α-cristobalite SiO2 cut along the (101) plane and hydroxylated to 4.9 Q³ Si–OH groups per nm², etch step (*O)SiF(CH3)2 + H2O(g) → *OH + SiF(CH3)2(OH)(g) (H2O breaking the last Si-O back bond), supercell cross-section 1.63 nm²
functional: transition-state theory on HSE06-D3(BJ)//r2SCAN+rVV10 with a ωB97M-V cluster correction
remark: r2SCAN+rVV10 missed its lab check on barriers
log₁₀ of the barrier-crossing rate (s⁻¹ per free site) from the gas phase at 25 °C and 1 Torr: -15.2
log₁₀ of the barrier-crossing rate (s⁻¹ per free site) from the gas phase at 250 °C and 1 Torr: -8.0
log₁₀ of the barrier-crossing rate (s⁻¹ per free site) from the gas phase at 600 °C and 1 Torr: -4.0
log10 of the rate constant in s⁻¹ for reaction from the adsorbed state at 25 °C: -14.6
log10 of the rate constant in s⁻¹ for reaction from the adsorbed state at 250 °C: -3.2
log10 of the rate constant in s⁻¹ for reaction from the adsorbed state at 600 °C: 2.8